Calculated properties

| Crystal | System | Theory | Remark | Result |
|---|---|---|---|---|
| gaseous Ta(NEt)F3⁺ | doublet, cation of: (ethylimido)trifluorotantalum | ωB97X-D3(BJ) | - | zero-point energy 2.044 eV |
| gaseous S2 | name: disulfur | ωB97X-D3(BJ) | - | zero-point energy 0.048 eV; harmonic wavenumber 782 cm-1 |
| gaseous BF3(OH2)⁻ | doublet, in loosely held pieces, anion of: aquatrifluoroboron | ωB97X-D3(BJ) | - | zero-point energy 0.716 eV; lowest harmonic wavenumber 60 cm-1; highest harmonic wavenumber 3915 cm-1 |
| gaseous GaMe2(NMe3)⁺ | singlet, cation of: dimethyl(trimethylamine)gallium | ωB97X-D3(BJ) | - | zero-point energy 5.365 eV |
| gaseous TiF2Cl | name: chlorodifluorotitanium | ωB97X-D3(BJ) | - | zero-point energy 0.145 eV |
| gaseous GaCl2(OPh)⁻ | doublet, anion of: dichloro(phenoxo)gallium | ωB97X-D3(BJ) | - | zero-point energy 2.632 eV |
| gaseous pyrimidine⁺ | doublet, rearranged, cation of: pyrimidine | ωB97X-D3(BJ) | - | zero-point energy 2.133 eV |
| gaseous SnH3(OiPr) | name: trihydrido(isopropoxo)tin | ωB97X-D3(BJ) | - | zero-point energy 3.243 eV |
| gaseous Si(OH)(OEt)2⁻ | singlet, anion of: diethoxo(hydroxo)silicon | ωB97X-D3(BJ) | - | zero-point energy 4.219 eV |
| gaseous PhOMe⁺ | doublet, cation of: anisole | ωB97X-D3(BJ) | - | zero-point energy 3.647 eV |
| gaseous SiMe2Br⁺ | singlet, cation of: bromodimethylsilicon | ωB97X-D3(BJ) | - | zero-point energy 2.035 eV |
| gaseous Os(OH) | name: hydroxoosmium | ωB97X-D3(BJ) | - | zero-point energy 0.328 eV |
| gaseous HfCp2(OH)⁺ | singlet, cation of: bis(cyclopentadienyl)(hydroxo)hafnium | ωB97X-D3(BJ) | - | zero-point energy 4.993 eV |
| gaseous Hf(MeCp)2Me(OMe)⁻ | doublet, anion of: methoxo(methyl)bis(methylcyclopentadienyl)hafnium | ωB97X-D3(BJ) | more diffuse functions might bind the anion more; the ion is at best metastable | zero-point energy 8.124 eV |
| gaseous FeBr2(CO) | name: dibromo(carbonyl)iron | ωB97X-D3(BJ) | - | zero-point energy 0.237 eV; lowest harmonic wavenumber 38 cm-1; highest harmonic wavenumber 2289 cm-1 |
| gaseous BCl2(NMe2) | name: dichloro(dimethylamino)borane | ωB97X-D3(BJ) | - | zero-point energy 2.479 eV |
| gaseous FeCpMe(CO)⁻ | doublet, anion of: carbonyl(cyclopentadienyl)(methyl)iron | ωB97X-D3(BJ) | - | zero-point energy 3.448 eV |
| gaseous NCl2⁺ | singlet, cation of: nitrogen dichloride | ωB97X-D3(BJ) | - | zero-point energy 0.136 eV |
| gaseous FeCl(CO)2 | name: dicarbonylchloroiron | ωB97X-D3(BJ) | a ground state's spin is unsure | zero-point energy 0.429 eV; lowest harmonic wavenumber 53 cm-1; highest harmonic wavenumber 2216 cm-1 |
| gaseous BH(OtBu)⁻ | singlet, anion of: (tert-butoxo)hydridoboron | ωB97X-D3(BJ) | - | zero-point energy 3.679 eV |
| gaseous TaFCl4⁺ | doublet, cation of: tetrachlorofluorotantalum | ωB97X-D3(BJ) | - | zero-point energy 0.209 eV; lowest harmonic wavenumber 22 cm-1; highest harmonic wavenumber 740 cm-1 |
| gaseous SiF2(NEt2) | name: (diethylamido)difluorosilicon | ωB97X-D3(BJ) | - | zero-point energy 3.985 eV |
| gaseous WCl5(OiPr)⁺ | doublet, cation of: pentachloro(isopropoxo)tungsten | ωB97X-D3(BJ) | the ion is at best metastable | zero-point energy 2.889 eV |
| gaseous Ru(EtCp)2 | name: bis(ethylcyclopentadienyl)ruthenium | ωB97X-D3(BJ) | - | zero-point energy 7.763 eV |
| gaseous ScOCl⁻ | doublet, anion of: chlorooxoscandium | ωB97X-D3(BJ) | - | zero-point energy 0.089 eV |
| gaseous MoO2Cl | name: chlorodioxomolybdenum | ωB97X-D3(BJ) | - | zero-point energy 0.198 eV |
| gaseous AlH(NiPr2) | name: (diisopropylamido)hydridoaluminium | ωB97X-D3(BJ) | - | zero-point energy 5.506 eV |
| gaseous BCl3(NHMe2)⁻ | doublet, in loosely held pieces, anion of: trichloro(dimethylamine)boron | ωB97X-D3(BJ) | the ion is at best metastable | zero-point energy 2.716 eV |
| gaseous Ir(OMe) | name: methoxoiridium | ωB97X-D3(BJ) | - | zero-point energy 1.121 eV; lowest harmonic wavenumber 54 cm-1; highest harmonic wavenumber 3118 cm-1 |
| gaseous SnMe3(SiMe3)⁻ | doublet, anion of: trimethyl(trimethylsilyl)tin | ωB97X-D3(BJ) | the ion is at best metastable | zero-point energy 5.865 eV |
| gaseous Ag(dmae) | name: (2-dimethylaminoethoxo)silver | ωB97X-D3(BJ) | - | zero-point energy 3.925 eV |
| gaseous CuH⁺ | doublet, cation of: copper monohydride | ωB97X-D3(BJ) | - | zero-point energy 0.101 eV; harmonic wavenumber 1625 cm-1 |